According to r2SCAN, zinc blende GaN with As on 4.17% of the anion sites (stress-free, Ga48N46As2 cell) (remark: not checked against measurements) has a lattice constant a of 4.546 Å.
According to LDA, layered hexagonal AlN alloyed with Li and Hf (4.17% and 8.33% of the cation sublattice, respectively), flat layers imposed (zero stress, one Al<sub>42</sub>Hf<sub>4</sub>Li<sub>2</sub>N<sub>48</sub> special quasirandom structure (SQS)) (remark: not checked against measurements) has a lattice constant a of 3.324 Å and a lattice constant c of 4.149 Å.
At the r2SCAN+rVV10 level, rock salt Al0.75Sc0.25N with Zn on 2.08% of the cation sites and Hf on 2.08% of the cation sites (stress-free, one quasi-random Al34Sc12HfZnN48 cell) (remark: not checked against measurements) shows a lattice constant a of 4.190 Å.
According to r2SCAN+rVV10, perovskite SrZrO3 with 1 La for Sr and 1 K for Sr in 8 formula units (lowest arrangement found, stress-free, space group Pm, pseudocubic axes a ≤ b ≤ c) (remark: not checked against measurements) has a lattice constant a of 4.098 Å, a lattice constant b of 4.098 Å, a lattice constant c of 4.109 Å, a volume per formula unit of 69.01 Å³, a mean bond angle at the anions that join octahedra of 156.1 degrees and a largest deviation of a cell angle from 90° of 0.4 degrees.
According to LDA, layered hexagonal (held flat) ZnO with Mn on 16.7% of the cation sites (stress-free, one quasi-random Zn40Mn8O48 cell) (remark: not checked against measurements) has a lattice constant a of 3.400 Å and a lattice constant c of 4.408 Å.
At the LDA level, layered hexagonal (held flat) Al0.67Sc0.33N with Hf on 4.17% of the cation sites and C on 4.17% of the anion sites (stress-free, one quasi-random Al30Sc16Hf2C2N46 cell) (remark: not checked against measurements) shows a lattice constant a of 3.426 Å and a lattice constant c of 4.276 Å.
According to PBEsol, polar orthorhombic (Pca21) ZrO2 with Al on 12.5% of the cation sites and compensating vacancies on 3.12% of the O sites ((001) film at -2% biaxial strain, one quasi-random Zr28Al4O62 cell) (remark: not checked against measurements; the polar phase is strongly distorted) has a lattice constant a of 5.120 Å, a lattice constant b of 4.919 Å and a lattice constant c of 5.117 Å.
At the LDA level, TiO<sub>2</sub>:Y,Mo (rutile, 2 Y_Ti + 1 Mo_Ti in 16 f.u.) (minimum-energy configuration among those examined, no residual stress, sp. gr. P1, rutile parent-cell axes (a ≤ b)) (remark: not checked against measurements; the rutile cell is partly reconstructed; the rutile cell can't hold a distortion that may lower it) shows a lattice constant a of 4.584 Å, a lattice constant b of 4.615 Å, a lattice constant c of 3.002 Å, a volume per formula unit of 31.75 Å³ and a largest deviation of a cell angle from 90° of 0.8 degrees.
At the r2SCAN+rVV10 level, rocksalt-structured Al<sub>0.75</sub>Sc<sub>0.25</sub>N with 2.08% of its cation sites taken by Zn and 2.08% by Zr (zero stress, one Al<sub>34</sub>Sc<sub>12</sub>ZrZnN<sub>48</sub> special quasirandom structure (SQS)) (remark: not checked against measurements) shows a lattice constant a of 4.192 Å.
According to r2SCAN+rVV10, perovskite KNbO3 ((111) film at -2% biaxial strain, space group R3m, pseudocubic axes a ≤ b ≤ c) (remark: not checked against measurements) has a lattice constant a of 3.974 Å, a lattice constant b of 3.974 Å, a lattice constant c of 3.974 Å, a volume per formula unit of 62.69 Å³, a mean bond angle at the anions that join octahedra of 172.1 degrees and a largest deviation of a cell angle from 90° of 1.3 degrees.
At the r2SCAN+rVV10 level, polar orthorhombic (Pca21) HfO<sub>2</sub> with Sc on 12.5% of the cation sites and Mo on 6.25% of the cation sites (zero stress, one Hf<sub>26</sub>Sc<sub>4</sub>Mo<sub>2</sub>O<sub>64</sub> special quasirandom structure (SQS)) (remark: not checked against measurements) shows a lattice constant a of 5.237 Å, a lattice constant b of 5.005 Å and a lattice constant c of 5.035 Å.
At the r2SCAN+rVV10 level, ZB AlN:Mg (Mg on 6.25% of cation sites, compensating V_N on 2.08% of N sites) (zero stress, one Al<sub>45</sub>Mg<sub>3</sub>N<sub>47</sub> special quasirandom structure (SQS)) (remark: not checked against measurements) shows a lattice constant a of 4.393 Å.
According to r2SCAN, layered hexagonal GaN alloyed with Zn and Hf (8.33% and 8.33% of the cation sublattice, respectively), flat layers imposed (film constrained in plane to the (0001) net of the wurtzite phase, equibiaxial strain -2%, alloy modeled by one Ga<sub>40</sub>Zn<sub>4</sub>Hf<sub>4</sub>N<sub>48</sub> SQS) (remark: not checked against measurements) has a lattice constant a of 3.163 Å and a lattice constant c of 5.324 Å.
According to PBEsol, the RP-type layered perovskite Sr<sub>4</sub>Hf<sub>3</sub>O<sub>10</sub> ((001) film, +2% epitaxial strain, P21/c phase, ideal RP cell axes, a ≤ b) (remark: not checked against measurements; the Ruddlesden-Popper cell can't hold tilts that may lower it) has a lattice constant a of 4.160 Å, a lattice constant b of 4.160 Å, a lattice constant c of 28.471 Å, a volume per formula unit of 246.41 Å³, a mean bond angle at the anions that join octahedra of 159.3 degrees and a largest deviation of a cell angle from 90° of 0.3 degrees.
At the LDA level, Fe-doped layered hexagonal GaN (4.17% of cation sites, layers held flat) (zero stress, one Ga<sub>46</sub>Fe<sub>2</sub>N<sub>48</sub> special quasirandom structure (SQS)) (remark: not checked against measurements) shows a lattice constant a of 3.281 Å and a lattice constant c of 4.667 Å.
At the LDA level, rocksalt-structured ZnO with 4.17% of its cation sites taken by Li and 4.17% by B (zero stress, one Zn<sub>44</sub>Li<sub>2</sub>B<sub>2</sub>O<sub>48</sub> special quasirandom structure (SQS)) (remark: not checked against measurements) shows a lattice constant a of 4.211 Å.
At the PBEsol level, Be-doped layered hexagonal ZnO (25% of cation sites, layers held flat) (film constrained in plane to the (0001) net of the wurtzite phase, equibiaxial strain +2%, alloy modeled by one Zn<sub>36</sub>Be<sub>12</sub>O<sub>48</sub> SQS) (remark: not checked against measurements) shows a lattice constant a of 3.154 Å and a lattice constant c of 4.831 Å.
According to LDA, rock salt GaN with P on 2.08% of the anion sites (stress-free, Ga48PN47 cell) (remark: not checked against measurements) has a lattice constant a of 4.206 Å.
At the LDA level, perovskite BaTiO3 with 1 Y for Ti and 1 interstitial H in 8 formula units (lowest arrangement found, stress-free, space group P1, pseudocubic axes a ≤ b ≤ c) (remark: not checked against measurements) shows a lattice constant a of 3.969 Å, a lattice constant b of 4.018 Å, a lattice constant c of 4.065 Å, a volume per formula unit of 64.81 Å³, a mean bond angle at the anions that join octahedra of 171.3 degrees and a largest deviation of a cell angle from 90° of 0.2 degrees.
According to r2SCAN, layered hexagonal (held flat) AlN with C on 2.08% of the anion sites and O on 2.08% of the anion sites (stress-free, Al48CN46O cell) (remark: not checked against measurements) has a lattice constant a of 3.291 Å and a lattice constant c of 4.162 Å.
According to LDA, polar orthorhombic (Pca21) HfO<sub>2</sub> with Ca on 6.25% of the cation sites and Nb on 12.5% of the cation sites (zero stress, one Hf<sub>26</sub>Nb<sub>4</sub>Ca<sub>2</sub>O<sub>64</sub> special quasirandom structure (SQS)) (remark: not checked against measurements) has a lattice constant a of 5.179 Å, a lattice constant b of 4.973 Å and a lattice constant c of 5.016 Å.
At the PBEsol level, polar orthorhombic (Pca21) HfO<sub>2</sub> with Ca on 6.25% of the cation sites and Ta on 12.5% of the cation sites (zero stress, one Hf<sub>26</sub>Ta<sub>4</sub>Ca<sub>2</sub>O<sub>64</sub> special quasirandom structure (SQS)) (remark: not checked against measurements) shows a lattice constant a of 5.229 Å, a lattice constant b of 5.014 Å and a lattice constant c of 5.060 Å.
At the r2SCAN+rVV10 level, 8-formula-unit perovskite BaTiO<sub>3</sub> cell containing 2 K substituted for Ba and 1 vacant O site (most stable configuration found, fully relaxed, monoclinic Cm, pseudocubic a ≤ b ≤ c) (remark: not checked against measurements) shows a lattice constant a of 3.968 Å, a lattice constant b of 3.968 Å, a lattice constant c of 4.050 Å, a volume per formula unit of 63.78 Å³, a mean bond angle at the anions that join octahedra of 170.0 degrees and a largest deviation of a cell angle from 90° of 0.2 degrees.
According to LDA, rock-salt AlN with 6.25% of the cations replaced by Ca and 2.08% of the N atoms removed for charge neutrality (zero stress, one Al<sub>45</sub>Ca<sub>3</sub>N<sub>47</sub> special quasirandom structure (SQS)) (remark: not checked against measurements) has a lattice constant a of 4.074 Å.
According to r2SCAN, Ga-Gd codoped zincblende AlN with 8.33% and 8.33% of the cations replaced, respectively (zero stress, one Al<sub>40</sub>Ga<sub>4</sub>Gd<sub>4</sub>N<sub>48</sub> special quasirandom structure (SQS)) (remark: not checked against measurements) has a lattice constant a of 4.460 Å.
According to LDA, layered hexagonal GaN alloyed with Li and Si (8.33% and 16.7% of the cation sublattice, respectively), flat layers imposed (zero stress, one Ga<sub>36</sub>Si<sub>8</sub>Li<sub>4</sub>N<sub>48</sub> special quasirandom structure (SQS)) (remark: not checked against measurements) has a lattice constant a of 3.254 Å and a lattice constant c of 4.526 Å.
At the r2SCAN level, Ga-Lu codoped zincblende AlN with 12.5% and 12.5% of the cations replaced, respectively (zero stress, one Al<sub>36</sub>Ga<sub>6</sub>Lu<sub>6</sub>N<sub>48</sub> special quasirandom structure (SQS)) (remark: not checked against measurements) shows a lattice constant a of 4.478 Å.
At the r2SCAN level, polar orthorhombic (Pca21) HfO<sub>2</sub> with Ca on 6.25% of the cation sites and W on 6.25% of the cation sites (zero stress, one Hf<sub>28</sub>Ca<sub>2</sub>W<sub>2</sub>O<sub>64</sub> special quasirandom structure (SQS)) (remark: not checked against measurements) shows a lattice constant a of 5.253 Å, a lattice constant b of 5.041 Å and a lattice constant c of 5.072 Å.
At the PBEsol level, rock-salt ZnO with 8.33% of the cations replaced by Li and 4.17% of the O atoms removed for charge neutrality (zero stress, one Zn<sub>44</sub>Li<sub>4</sub>O<sub>46</sub> special quasirandom structure (SQS)) (remark: not checked against measurements) shows a lattice constant a of 4.257 Å.
At the LDA level, rocksalt-structured ZnO with 16.7% of its cation sites taken by Na and 16.7% by Y (zero stress, one Zn<sub>32</sub>Na<sub>8</sub>Y<sub>8</sub>O<sub>48</sub> special quasirandom structure (SQS)) (remark: not checked against measurements) shows a lattice constant a of 4.379 Å.
At the LDA level, layered hexagonal (held flat) GaN with Sr on 4.17% of the cation sites and Ti on 4.17% of the cation sites (stress-free, one quasi-random Ga44Sr2Ti2N48 cell) (remark: not checked against measurements) shows a lattice constant a of 3.325 Å and a lattice constant c of 4.655 Å.
According to PBEsol, Hf<sub>0.75</sub>Zr<sub>0.25</sub>O<sub>2</sub> (polar orthorhombic Pca2₁) doped with Gd on 12.5% of the cation sublattice and charge-balanced by vacancies on 3.12% of O sites (zero stress, one Hf<sub>21</sub>Zr<sub>7</sub>Gd<sub>4</sub>O<sub>62</sub> special quasirandom structure (SQS)) (remark: not checked against measurements) has a lattice constant a of 5.255 Å, a lattice constant b of 5.071 Å and a lattice constant c of 5.120 Å.